Calculated properties

ZrTaC2 [P4/mmm] / RPBE (remark: doubtful: it includes the strain energy of another functional's geometry) / formation energy referenced to the Fm-3m phases of TaC and ZrC -0.405 meV per atom